First-principles data

bare Cu(111), surface Cu atom (bonded to 9 Cu, and to O of the adsorbate; 0.1 Å above the adsorbate-free surface's top heavy atom; one of 3 alike) beside reacted N2O (split into N2 (on Cu) and O (on Cu)), coverage 1.14 per nm² / PBEsol ΔSCF on r²SCAN+rVV10 geometries (remark: other products may be lower) / copper 2p3/2 electron binding energy below the Fermi level after calibration against a single experimental peak: 932.46 eV / Cu 2p3/2 BE shift from the substrate signal: -0.35 eV
atomic Cl adsorbed on chlorinated rutile TiO2(110), with 2.6 terminal Cl and 2.6 bridging Cl per nm², coverage 0.87 per nm² / r²SCAN+rVV10 (remark: a bond of the surface opens) / Q$_{Bader}$(adsorbate), net: -0.59 e / adsorption-induced vacuum level shift: 0.00 eV / size of the Hirshfeld-partitioned spin moment on the adsorbed species: 0.00 μB
gas-phase dissociative electron attachment e⁻ + Sn(OH)(dmap) → Sn(OH) + dmap⁻, dmap: 1-dimethylamino-2-propoxo / B2GP-PLYP-D3(BJ)//ωB97X-D3(BJ) (remark: not checked against measurements) / thermodynamic threshold energy at 0 K: 2.49 eV
isolated neutral C–Cd atom pair, lowest electronic state found, spin-unrestricted / scalar-relativistic r²SCAN / twice the total spin projection (2S_z) at 0.45 Å: 2 / twice the total spin projection (2S_z) at 0.5 Å: 2 / twice the total spin projection (2S_z) at 0.6 Å: 2 / twice the total spin projection (2S_z) at 0.7 Å: 2 / twice the total spin projection (2S_z) at 0.8 Å: 2 / twice the total spin projection (2S_z) at 0.9 Å: 2
W(110) (clean surface), reaction [CH3S]* + HfCp(NMe2)3 → NMe2* + [CH3S]Hf(C5H5)(NMe2)2 (HfCp(NMe2)3 = (cyclopentadienyl)tris(dimethylamido)hafnium) at a full inhibitor layer of methanethiol (bound by MeSH → CH3S* + ½ H2; 8.1 per nm²), 1.48 nm² cell, gas at 10 Pa / transition-state theory on r²SCAN+rVV10 (remark: not checked against measurements; from a constrained structure, not a true saddle; the final products' energy is unknown; with estimated vibrations) / log10 of the net rate per site in s⁻¹ at 150 °C, ignoring competing reactions: -67.6 / log10 of the net rate per site in s⁻¹ at 250 °C, ignoring competing reactions: -56.1 / log10 of the net rate per site in s⁻¹ at 350 °C, ignoring competing reactions: -48.2
GaEt3 adsorbed on bare α-quartz SiO2(0001), closed by siloxane bridges, coverage 0.70 per nm², intact / r²SCAN+rVV10 / deformation energy of the surface: 0.01 eV / molecular deformation energy on adsorption: 0.02 eV / interaction energy of the strained adsorbate and surface in the distortion/interaction analysis: -0.67 eV / change in nonlocal dispersion energy on adsorption: -0.44 eV
decomposition of chemisorbed or physisorbed Co(CH$_{2}$CHCH$_{2}$) to surface-bound Co(CH$_{2}$CHCH) and H on Al/Co-terminated CoAl(110) / rev-vdW-DF2 (remark: this method missed its lab check; the program warned about an electronic state) / activation barrier relative to the adsorbed reactant: 0.47 eV
w-Al$_{0.67}$Sc$_{0.33}$N:La with La at 12.5% of cation sites, stress-free, one quasi-random Al26Sc16La6N48 cell, single domain / DFT (LDA) (remark: the same calculation in r2SCAN+rVV10 missed its lab check) / d33: 26.1 pm/V / d31: -10.6 pm/V / d15: -5.8 pm/V / thin-film piezoelectric coefficient d33,f along c, substrate-clamped: 12.72 pm/V
InGaZnO$_{4}$ in a low-density amorphous state at 4.75 g/cm³, O atom (neighbours Zn at 1.98 Å (which has 4 O), Zn at 1.99 Å (4 O), Zn at 2.02 Å (4 O), In at 2.07 Å (5 O)), defect-free, quenched sample 5 / r²SCAN ΔSCF (remark: not checked against measurements; a learned potential made the glass) / E$_{B}$(O 1s) − ⟨E$_{B}$(O 1s, defect-free film)⟩: 0.21 eV
IrAl (space group Pm-3m), F randomly substituted for Ir, 2.8 per 100 lattice sites, or 6% of the Ir sites / DFT-PBEsol (remark: many defects may have changed form on relaxing) / minimum F–F nearest-neighbor distance: 2.15 Å / closest F···Ir contact: 2.46 Å / closest F···Al contact: 1.91 Å / minimum Ir–Ir nearest-neighbor distance: 2.86 Å / closest Ir···Al contact: 2.47 Å / minimum Al–Al nearest-neighbor distance: 2.67 Å
C-type Y$_{2}$O$_{3}$, missing oxygen atom, net spin 1 μB at charge +1 and 0 μB at charge 0 / hybrid DFT (HSE06) (remark: such energies were too low in their lab check) / E$_{em}$^vert (e⁻ capture, initial q = +1): 0.72 eV / E$_{opt}$ (vertical), electron photoionization to the conduction band from charge 0: 2.26 eV
H$_{3}$PO$_{4}$-mediated aqueous Si–N bond hydrolysis in the Si(NHSiH$_{3}$)(OSiH$_{3}$)(OH)-NHSiH$_{3}$ cluster model of SiO_xN_y, 3 further explicit waters, etchant at 1 mol/L, associative path / ωB97M-V/C-PCM//B3LYP-D4 (remark: this method missed its lab check; the change with temperature is unreliable; ωB97M-V's Si-N barriers are far below those from measured etch rates) / log10 of the Eyring rate constant per bond (s⁻¹) at 80 °C and 1 M etchant: 2.7 / log10 of the Eyring rate constant per bond (s⁻¹) at 160 °C and 1 M etchant: 2.5
diamond-cubic Ge (space group Fd-3m), Bi on Ge's site, charge +1 / DFT (r2SCAN) / radial distance R of the 4 nearest Ge atoms from Bi: 2.70 Å / stretching force constant between bismuth and each of its 4 nearest germanium atoms: 6.3 eV/Å²
amorphous Si$_{3}$N$_{4}$ with surface densities of 4.3 NH$_{2}$ and 4.3 NH per nm², methanethiol adsorbed, 1.16 nm² cell / rev-vdW-DF2//r²SCAN+rVV10 (remark: not checked against measurements; one patch of a glass that a learned potential made; the slab has a lower form) / molecular ΔE$_{ads}$ (negative for binding): -0.58 eV
perovskite polymorph of LaScO$_{3}$, (110) film at +2% biaxial strain, space group Pnma, pseudocubic axes a ≤ b / r²SCAN+rVV10 (remark: this method missed its lab check; r2SCAN+rVV10 missed a lab check of how strain shifts anatase's soft mode) / soft-mode wavenumber along a: 156 cm⁻¹ / ω$_{soft}$ (E ∥ b): 156 cm⁻¹ / soft phonon frequency for polarization along c: 137 cm⁻¹ / soft-mode dielectric strength normalised to the sum over all polar phonons (E ∥ a): 0.31 / relative contribution of the soft mode to the lattice dielectric constant along b: 0.31 / fractional soft-mode contribution to ε$_{ion}$ along c: 0.59
[CoF$_{2}$(H$_{2}$O)$_{4}$]+ in water, octahedral, singlet / ωB97M-V/SMD//B3LYP-D4 with 12 explicit outer waters / total outer-water charge (IAO): 0.49 e
an O vacancy near the interface of amorphous SiO2 on amorphous InGaZnO4 (model 2), 0.5 Å into the amorphous InGaZnO4 from interface 2, total charge +1, reaction: H in the O vacancy → the vacancy + H on a nearby anion / DFT (r2SCAN) (remark: one path at one site in one model; may include a change elsewhere in the stack; not checked against measurements) / activation barrier in the forward direction: 1.06 eV / barrier height for the reverse reaction: 0.37 eV / energy of reaction (final minus initial state): 0.69 eV
an isolated pair of neutral Ar and Tc atoms, lowest electronic state found, relative to the separate atoms / scalar-relativistic Hartree-Fock (remark: not checked against measurements) / interaction energy at a separation of 0.25 Å: 8311.4 eV / interaction energy at a separation of 0.3 Å: 5503.8 eV / interaction energy at a separation of 0.35 Å: 3835.9 eV / interaction energy at a separation of 0.4 Å: 2667.1 eV / interaction energy at a separation of 0.45 Å: 1907.7 eV / interaction energy at a separation of 0.5 Å: 1407.5 eV
monoclinic Ga$_{2}$O$_{3}$, gallium-site antimony, octahedral Ga site, neutral, 1e20 defects/cm³ / HSE06 (partly with r²SCAN force constants) + T-matrix and Boltzmann transport (remark: the same calculation in r2SCAN missed its lab check) / mode-averaged phonon scattering rate at 1.5 THz due solely to defect-induced mass disorder: 0.29 ns⁻¹ / mode-averaged phonon scattering rate at 2 THz due solely to defect-induced mass disorder: 1.3 ns⁻¹ / mode-averaged phonon scattering rate at 3 THz due solely to defect-induced mass disorder: 14 ns⁻¹ / mode-averaged phonon scattering rate at 4 THz due solely to defect-induced mass disorder: 31 ns⁻¹ / mode-averaged phonon scattering rate at 6 THz due solely to defect-induced mass disorder: 16 ns⁻¹
nonpolar o-phase (Pbcn) Hf$_{0.5}$Zr$_{0.5}$O$_{2}$ (001) film with 6 layers of metal ions and vacuum on both sides, indexed on a 5.0 × 5.7 × 5.2 Å cell, Hf and Zr in alternate planes, bare / r²SCAN+rVV10 (remark: not checked against measurements) / mean metal–ligand bond distance ⟨d⟩ in metal layer 1 numbered from the surface and averaged over the two faces: 2.024 Å / mean metal–ligand bond distance ⟨d⟩ in metal layer 2 numbered from the surface and averaged over the two faces: 2.084 Å / mean metal–ligand bond distance ⟨d⟩ in metal layer 3 numbered from the surface and averaged over the two faces: 2.090 Å
HfSiO4 (space group I41/amd), N on O's site, charge 0, spin 1/2, about Cs symmetry / hybrid DFT (HSE06) / net spin magnetization summed over all Hf sites: -0.01 electrons / net spin magnetization summed over all N sites: 0.86 electrons / net spin magnetization summed over all O sites: 0.13 electrons / net spin magnetization summed over all Si sites: 0.01 electrons
P42/nmc tetragonal ZrO$_{2}$, Bi on 6.25% of cation sites, compensating O vacancies on 1.56% of O sites, stress-free, one quasi-random Zr30Bi2O63 cell / r²SCAN+rVV10 / density: 6.344 g/cc / effective polar optical phonon frequency: 212 cm⁻¹
the gas-phase dissociative electron attachment e⁻ + CF3OCHF2 → CHF2OCF2 + F⁻, parent molecule: difluoromethyl trifluoromethyl ether / CCSD(T)//ωB97X-D3(BJ) (remark: not checked against measurements) / thermodynamic threshold energy at 0 K: 2.10 eV
gaseous Si(NH2)(NMe2)2, name: amidobis(dimethylamido)silicon / ωB97M-V//ωB97X-D3(BJ) / Si 3p contribution to the orbital occupied by the extra electron at the optimized anion geometry: 43 % / N 2p contribution to the orbital occupied by the extra electron at the optimized anion geometry: 22 % / Si 3s contribution to the orbital occupied by the extra electron at the optimized anion geometry: 20 % / H 1s contribution to the orbital occupied by the extra electron at the optimized anion geometry: 7 % / root-mean-square (RMS) radius of the orbital occupied by the extra electron in the geometry-optimized anion: 2.0 Å